Q: What does r²SCAN give for MoH<sub>2</sub> (molybdenum dihydride) in Fm-3m?
A: The shear modulus of elasticity is 98 GPa and the E-modulus is 257 GPa.

Q: What does r2SCAN+rVV10 give for Cs<sub>2</sub>HfF<sub>6</sub> (cesium hexafluorohafnate) in P-3m1?
A: The shear modulus of elasticity is 15 GPa and the E-modulus is 38 GPa.

Task: estimate the r2SCAN+rVV10 result for Na<sub>2</sub>SnF<sub>6</sub> (sodium hexafluorostannate) in P4<sub>2</sub>/mnm.
Answer: shear modulus of elasticity 14 GPa and E-modulus 37 GPa

Task: estimate the r²SCAN result for TaH<sub>2</sub> (tantalum dihydride) in Fm-3m.
Answer: shear modulus of elasticity 77 GPa and E-modulus 206 GPa